Simulation summary

At the ωB97M-V/SMD//B3LYP-D4 with no outer waters level, [Mn(C2H4NO2)(OH)(H2O)3] in water (distorted octahedral, sextet, ligand bound by 1 amine N and 1 carboxyl O; ligand, in any protonation state: glycinate) shows a HOMO energy of -8.323 eV, a LUMO energy (may be a diffuse state) of 0.579 eV, a continuum solvation energy of -237.2 kJ/mol and a dipole moment of 15.73 D.